Calculated properties

According to HSE06 on r²SCAN geometries, a Ga atom (bonded to 4 O at 1.81 to 1.86 Å) (the highest in coupling of 3 such) in low-density amorphous InGaZnO4 (5.53 g/cm³) (pristine, quenched model 1) (remark: such values missed their lab check; a learned potential made the glass) has a quadrupole coupling C_Q of ⁷¹Ga of 13.2 MHz. At the RPBE//rev-vdW-DF2 level, loss of one H atom from adsorbed CH3NH to the surface, forming CH3N* and H*, on Si-terminated MoSi2(112) in the tetragonal phase (remark: not checked against measurements) shows a reaction energy (each species adsorbed separately) of 0.15 eV. According to unimolecular rate theory on PBE0-D3(BJ), gaseous Ir(C2H4)2Cp (at 10 Pa with 100 Pa N2 as the bath gas) (remark: the same calculation in ωB97M-V missed its lab check on main-group rates) has a log10 of an upper bound on the total one-step unimolecular decomposition rate in s⁻¹ (100 °C) of -10.8, a log10 of an upper bound on the total one-step unimolecular decomposition rate in s⁻¹ (200 °C) of -4.6, a log10 of an upper bound on the total one-step unimolecular decomposition rate in s⁻¹ (300 °C) of -0.6, a log10 of an upper bound on the total one-step unimolecular decomposition rate in s⁻¹ (400 °C) of 2.2 and a temperature at which an upper bound on the total one-step unimolecular decomposition rate reaches 0.01 s⁻¹ of 260 °C. According to PBEsol, Ga-substituted rutile TiO2 with interstitial hydrogen (8-f.u. supercell, 1 Ga_Ti, 1 H_i) (lowest-energy configuration found, relaxed to zero stress, space group P1, ideal rutile axes with a ≤ b, single domain at 0 K and constant strain) (remark: the same calculation in r2SCAN+rVV10 missed its lab check; the cell is polar, so this may be a frozen ferroelectric's response; undoped rutile TiO2 comes out much too soft) has a permittivity between fields of ±1 MV/cm (along b) of 137, a polarization induced by 1 MV/cm (along b, in the stiffer sense) of 11.57 μC/cm², an energy density stored at 1 MV/cm (along b, in the stiffer sense) of 4.73 J/cm³, a polarization induced by 1 MV/cm (along b, in the softer sense) of 12.58 μC/cm² and an energy density stored at 1 MV/cm (along b, in the softer sense) of 5.57 J/cm³. According to ωB97M(2)//PBE0-D3(BJ), the gas-phase reaction PMe3 → PMe2 + Me has a bond dissociation enthalpy at 298 K of 315.4 kJ/mol. At the r2SCAN level, the prismatic stacking fault on (11-20) in ZnS in P63mc (rigid-body shift (1/2)[1-101]) shows an expansion normal to the fault of 0.255 Å. According to CCSD(T)//ωB97X-D3(BJ), the gas-phase dissociative ionization e⁻ + SiMe3(NEt2) → SiMe2(NEt2) + CH3⁺ + 2 e⁻ (remark: not checked against measurements) has a thermochemical threshold energy at 0 K of 13.66 eV. At the r2SCAN level, slip by 1/2[1-10] on (111) in InAs in F-43m (shuffle set, n = 2×10²⁰ cm⁻³) (remark: not checked against measurements) shows a unstable stacking fault energy (also relaxed sideways) of 748 mJ/m² and a fraction of the slip at the energy's maximum (also relaxed sideways) of 0.5. At the transition-state theory with Eckart tunneling on r²SCAN-D4//ωB97X-D3(BJ) level, the protolytic ligand substitution of NbF5(g) with (CH3)3CNH2(g) that produces Nb((CH3)3CNH)F4(g) and releases HF(g) (remark: the same calculation in ωB97M-V missed its lab check on rates; the pair may be trapped as a complex) shows a log10 of the rate constant in cm³ molecule⁻¹ s⁻¹ (100 °C, high-pressure limit) of -20.2, a log10 of the rate constant in cm³ molecule⁻¹ s⁻¹ (200 °C, high-pressure limit) of -18.9, a log10 of the rate constant in cm³ molecule⁻¹ s⁻¹ (300 °C, high-pressure limit) of -18.1 and a log10 of the rate constant in cm³ molecule⁻¹ s⁻¹ (400 °C, high-pressure limit) of -17.4. According to HSE06, O vacancy in the vicinity of the a-InGaZn4O7/a-Al2O3 interface (d = 4.1 Å from interface 1 into a-Al2O3, local coordination 3 × Al) (remark: one site in one model) has a net spin moment (charge state 0) of 0.00 μB and a shortest distance across the vacancy, Al-Al (charge state 0) of 2.60 Å. According to r2SCAN, ZrO2 (polar orthorhombic, No. 29) doped with Y on 3.12% of cation sites and F on 1.56% of anion sites (zero stress, single Zr31YO63F SQS, homogeneous polarization switching via the tetragonal phase) (remark: not checked against measurements) has a switching barrier of 40.5 meV per formula unit, an energy of the reversed state relative to the start, with the dopants left in place of 3.2 meV per formula unit and a spontaneous polarization (half the charge switched along c) of 49.8 μC/cm². According to LC-ωPBE-D3(BJ)/SMD//B3LYP-D4, the aqueous oxidation of the Si-H bond of SiH(SiH3)2-H (a cluster model of silicon) by H2O2 with F⁻ (nonconcerted oxidation, 3 additional explicit H₂O, 1 M preformed etchant complex) (remark: this method missed its lab check; the change with temperature is unreliable) has a log10 of the Eyring rate per bond in s⁻¹ (80 °C, 1 mol/L of preassociated etchant) of -10.3. At the r²SCAN+rVV10 level, the reaction N-H* + AlMe3 → N-AlMe2* + CH4 (first ligand exchange) on Si(100)-(2×1) fully terminated by H–Si–Si–NH2 dimers, all oriented the same way along the row (1.18 nm² supercell) shows a H-C distance at the transition state (a bond that the reaction forms) of 1.44 Å, a Al-N distance at the transition state (a bond that the reaction forms) of 1.92 Å, a N-H distance at the transition state (a bond that the reaction breaks) of 1.33 Å, a Al-C distance at the transition state (a bond that the reaction breaks) of 2.17 Å and a lower bound on the transition state's imaginary frequency of 1377 cm-1. At the ωB97M-V/C-PCM//B3LYP-D4 level, the Si-N cleavage reaction in the SiN_x wet etch by aqueous HF (model cluster Si(NHSiH3)F2-NHSiH3) (1 M etchant, 3 more waters treated explicitly, associative channel) (remark: this method missed its lab check; ωB97M-V's Si-N barriers are far below those from measured etch rates) shows a Gibbs energy barrier at 25 °C (largest rise from the reactants or any minimum reached first) of 48.0 kJ/mol and a log10 of the Eyring rate per bond in s⁻¹ (25 °C, 1 mol/L of etchant) of 4.4. At the r²SCAN+rVV10 level, the reaction Si-CH3 + HF → Si-F + CH4 of one molecule with one Si-CH3 bond in hydrogenated amorphous silicon carbon nitride (SiCN:H) with 39 at.% H (model composition Si36N22C28H54) (at one 1.87 Å bond picked as typical, with the attacked Si bonded to 1 H and 3 C, and the leaving C to 3 H and 1 Si at angles of 105°, 113° and 114° to the bond, with the molecule beside it, before it reacts) (remark: the glass is a bond-switching model) shows a distance from the attacked Si to the leaving C of 1.87 Å, a distance from the attacked Si to the molecule's F of 5.45 Å, a distance from the molecule's F to the transferred H of 0.99 Å and a distance from the leaving C to the transferred H of 5.18 Å. At the ωB97M-V//ωB97X-D3(BJ) level, the gas-phase ion-pair formation e⁻ + SiHMeCl → SiMeCl⁺ + H⁻ + e⁻ (remark: not checked against measurements) shows a thermochemical threshold energy at 0 K of 10.09 eV.